Calculated properties

With r²SCAN, we obtain for tetragonal ZnAt2 in I-42d an average electron effective mass of 0.22 m0.
Calculations on rhombohedral SnGe4S3Te2 in R3m (+0.8% biaxial strain in the (0001) plane) with TPSS yield an average electron effective mass of 0.30 m0.